DFT results

PBEsol run on PdPtSi2 (space group P21/m), (010) face, 3.6 Å film finished: work function Φ = 4.92 eV